First-principles data

When monoclinic ordered Cd0.75Zn0.25Se (Pc) is calculated with PBE+D3 (remark: doubtful: it includes the strain energy of another functional's geometry), the E − E(P21 ordering) is 2.762 meV per atom.

We ran SCAN on SiGeO4 (P1) (P1 order with 50% unlike pairs) (remark: doubtful: it includes the strain energy of another functional's geometry) and found that its E − E(P21 ordering) is -16.23 meV per atom.